Calculated properties

YHSe (space group R-3m), without spin polarization by r2SCAN+rVV10 => density ρ 4.26 g cm⁻³, E_coh 4.45 eV per atom
Ba₂IrGa intermetallic (space group Pmmn) by DFT-r2SCAN => density ρ 6.95 g cm⁻³, E_coh 3.94 eV per atom, DOS at EF 0.569 per eV per atom
Cs₅GdO₄ (cesium gadolinium oxide) (space group Cmc2₁) by DFT-r2SCAN => heat of formation -1.8 eV per atom
SrNi₂B₂C(112) surface (space group I4/mmm), without spin polarization by DFT-r2SCAN => surface energy γ 1.1 J/m^2
NbTeSe₄ (space group Cmc2₁) by optB86b-vdW => density ρ 5.70 g cm⁻³, decomposition energy (negative if stable) 63 meV per atom, DOS at EF 0.36 per eV per atom
NaMgSbO₄ (space group P-1) by DFT-r2SCAN => magnetization M 0.0 Bohr magnetons per atom
WSe2, doped with 10^19.6 cm⁻³ Nb, grown at 900 °C with anion share 0.3 and 10^−3.5 bar of hydrogen, annealed at 425 °C by HSE06 defect energies with mass action => log10 of the hole concentration in cm⁻³ 18.76, log₁₀ solid solubility (cm⁻³) 20.89, chemical-potential supersaturation -0.745 eV
Ca₄SbI₅ (space group C2/m), without spin polarization by r2SCAN+rVV10 => V/N 38 Å^3/atom